Calculations on wurtzite AlN with Fe on 16.7% of the cation sites (stress-free, one quasi-random Al40Fe8N48 cell) with HSE06 on r2SCAN+rVV10 geometries (remark: this method missed its lab check; an electronic state is unsure) yield a calculated band gap E<sub>g</sub> (counting any defect levels) of 2.53 eV.
Calculations on polar orthorhombic (Pca21) HfO2 with Ca on 6.25% of the cation sites and compensating vacancies on 3.12% of the O sites ((111) film at -2% biaxial strain, one quasi-random Hf30Ca2O62 cell, uniform polarization reversal through the tetragonal structure) with HSE06 on r2SCAN+rVV10 geometries (remark: the tetragonal structure is distorted) yield a calculated band gap E<sub>g</sub> (at the transition state) of 5.12 eV.